First-principles data

r2SCAN+rVV10 gives the etch step (*N)SiF3 + HF(g) + HF(g) → *NH + HF(g) + SiF4(g) (HF breaking the last Si-N back bond, with a second HF as the proton's relay; once the site has reacted with 2 HF; the site also has a dative bond) on β-Si3N4(0001) with 6.0 NH2 and 6.0 NH per nm² (1.50 nm² cell) (remark: the reference surface relaxed to a lower form) a new nitrogen–hydrogen bond length in the product of 1.01 Å.